DFT results

According to r²SCAN, TiCr$_3$Al$_2$C$_2$ [P3m1] has a calculated density of 4.93 g/cm³, an E$_{compound}$ − E$_{competing}$ phases of 99 meV per atom, a cohesive energy of 4.97 eV per atom and a DOS at E$_F$ of 0.37 per eV per atom.
According to r²SCAN, Sr$_2$CeO$_4$ [Pbam] has a calculated density of 5.51 g/cm³, an E$_{compound}$ − E$_{competing}$ phases of -36 meV per atom and a cohesive energy of 6.04 eV per atom.
According to r²SCAN, ScNb2B6 [P6/mmm] has a calculated density of 5.83 g/cm³, an E$_{compound}$ − E$_{competing}$ phases of 1 meV per atom, a cohesive energy of 6.90 eV per atom and a DOS at E$_F$ of 0.22 per eV per atom.
According to r²SCAN, ScCoB$_4$ [Pbam] has a calculated density of 4.76 g/cm³, an E$_{compound}$ − E$_{competing}$ phases of -39 meV per atom, a cohesive energy of 6.24 eV per atom and a DOS at E$_F$ of 0.31 per eV per atom.
At the r2SCAN+U+rVV10 level, LiMo$_2$O$_4$ [Imma] shows a calculated density of 5.32 g/cm³ and an E$_{compound}$ − E$_{competing}$ phases of 45 meV per atom.
At the r²SCAN level, V$_6$MnGe [Pm$\bar{3}$] shows a calculated density of 6.87 g/cm³, an E$_{compound}$ − E$_{competing}$ phases of 28 meV per atom, a cohesive energy of 4.62 eV per atom and a DOS at E$_F$ of 0.76 per eV per atom.
At the r2SCAN+U level, BeGa2O4 [Pnma] shows a calculated density of 5.59 g/cm³ and an E$_{compound}$ − E$_{competing}$ phases of 7 meV per atom.
At the GGA-PBEsol level, MoO$_3$ [Pbcn] shows a calculated density of 4.38 g/cm³ and an E$_{compound}$ − E$_{competing}$ phases of -22 meV per atom. Experiment gives MoO3 (molybdite, orthorhombic, Pnma) a density of 4.692 g/cm³ (294 K).
At the r2SCAN+rVV10 level, BaSn$_3$O$_4$ [P$\bar{6}$2c] shows a calculated density of 6.08 g/cm³, an E$_{compound}$ − E$_{competing}$ phases of 43 meV per atom and a cohesive energy of 4.88 eV per atom.
At the r²SCAN level, Hf$_2$TiO$_6$ [Pbcn] shows a calculated density of 8.08 g/cm³, an E$_{compound}$ − E$_{competing}$ phases of 22 meV per atom and a cohesive energy of 7.45 eV per atom.
At the r²SCAN level, ErFe₄Al₈ [I4/mmm, tetragonal] shows a calculated density of 5.35 g/cm³, an E$_{compound}$ − E$_{competing}$ phases of -28 meV per atom and a DOS at E$_F$ of 0.46 per eV per atom.
According to r2SCAN+rVV10, RbScMo$_2$O$_8$ [P$\bar{3}$m1] has a calculated density of 3.48 g/cm³, an E$_{compound}$ − E$_{competing}$ phases of -18 meV per atom and a cohesive energy of 5.91 eV per atom.